DFT results

compound & case & functional & remark & log10[uptake rate on Ru(0001) / uptake rate on SiO2] at 150 °C & log10[uptake rate on Ru(0001) / uptake rate on SiO2] at 250 °C & log10[uptake rate on Ru(0001) / uptake rate on SiO2] at 350 °C \\
\hline
clean ruthenium (0001) versus OH-terminated amorphous SiO2 (4.1 OH/nm²) & initial uptake of bis(cyclopentadienyl)ruthenium after the inhibitor acetylacetone (enol) (100 Pa; a layer with a one-molecule gap in each cell wherever it stays), 10 Pa precursor partial pressure & transition-state theory on rev-vdW-DF2//r2SCAN+rVV10 (no better than guessing on published processes) & this method missed its lab check on sticking probabilities; first steps on ideal surfaces, not a film's selectivity; one patch of a glass that a learned potential made; the slab has a lower form; this approach missed its lab check on selectivity; uptake on Ru(0001) may be too high & 17.7 & 13.5 & 10.7 \\